Calculated properties

When Y2Rh2Sn3 [C2/m] is calculated with r2SCAN, the nearest-neighbour bond length d(Rh–Sn) is 2.68 Å and the nearest-neighbour bond length d(Y–Rh) is 3.04 Å.
When Au1 Ca2 Zn2 [C2/m] is calculated with r2SCAN, the interband ε2 at 3 eV is 5.5 and the interband ε2 at 5 eV is 4.0.
When Ag1 Ga8 Zn2 [C2/m] is calculated with r2SCAN, the Fermi-level DOS projected onto Ag 4d orbitals (per eV per Ag atom) is 0.054, the Fermi-level DOS projected onto Zn 3d orbitals (per eV per Zn atom) is 0.008, the Fermi-level DOS projected onto Ga 4s orbitals (per eV per Ga atom) is 0.072 and the Fermi-level DOS projected onto Ga 4p orbitals (per eV per Ga atom) is 0.26.
When As2 Ru2 Y1 [I4/mmm] is calculated with r2SCAN, the bulk elastic modulus is 147 GPa.